[DFT (PBEsol)] CuAuTe2 (space group P3m1): bulk modulus K = 63 GPa
[PET-OMat-S (machine-learned potential)] BaRhCoAs₂ (space group I4̄m2): bulk modulus K = 62 GPa
[SevenNet-l3i5 (machine-learned potential)] Au3Sn4 (space group C2/m): bulk modulus K = 64 GPa
[DFT (PBEsol)] Ru₅Pt₃ (space group P6̄m2): bulk modulus K = 317 GPa
[DFT (r2SCAN)] Sc₃MnIn₂ (space group P4/mmm) (remark: doubtful): bulk modulus K = 70 GPa
[GFN1-xTB (tight binding)] TiSi₃C₄ (space group Amm2): bulk modulus K = 183 GPa
[DFT (PBEsol)] Si2SeS3 (space group C2): bulk modulus K = 26 GPa
[DFT (PBEsol)] CaInAlTe₄ (space group P4/nbm): bulk modulus K = 28 GPa
[SevenNet-0 (machine-learned potential)] AgAl₄Si (space group I4₁/amd): bulk modulus K = 83 GPa
[DFT (PBEsol)] ordered Zr₂Ni₂Al₀.₅Ga₀.₅Sb (space group I4̄): bulk modulus K = 137 GPa
[DFT (PBEsol)] ordered Ta₀.₅Nb₀.₅As₀.₅P₀.₅ (space group Pc): bulk modulus K = 197 GPa
[HSEsol] InCuSn (space group F4̄3m): bulk modulus K = 73 GPa